Within r²SCAN+rVV10, BaHfSe3 (barium hafnium selenide) (No. 62) is found to have a shear modulus of elasticity of 30 GPa and a Young's modulus E of 75 GPa.
NiFe2O4 (nickel iron oxide) (No. 51) was studied in r²SCAN+U, where its shear modulus of elasticity equals 74 GPa and its Young's modulus E equals 197 GPa. In the lab, NiFe2O4 (Fd-3m) shows a Young's modulus of 180 GPa. In the lab, NiFe2O4 (trevorite, Fd-3m) shows a shear modulus of 71.3 GPa (ultrasonic).
Within DFT-r2SCAN, Nb4Tc2O15 (niobium technetium oxide) (No. 15) is found to have a shear modulus of elasticity of 65 GPa and a Young's modulus E of 168 GPa.
RaTl2GePo4 (No. 114) was studied in DFT-r2SCAN, where its shear modulus of elasticity equals 9 GPa and its Young's modulus E equals 23 GPa.
Within r²SCAN+U, VO (vanadium oxide) (No. 12) is found to have a shear modulus of elasticity of 109 GPa and a Young's modulus E of 274 GPa.
intermetallic NiGa (No. 198) was studied in DFT-PBEsol, where its shear modulus of elasticity equals 69 GPa and its Young's modulus E equals 183 GPa.
Au3AlO4 (Cmmm) was studied in DFT-r2SCAN, where its shear modulus of elasticity equals 62 GPa and its Young's modulus E equals 165 GPa.
CsTi3Bi3 (Immm) was studied in DFT-r2SCAN, where its shear modulus of elasticity equals 9 GPa and its Young's modulus E equals 23 GPa.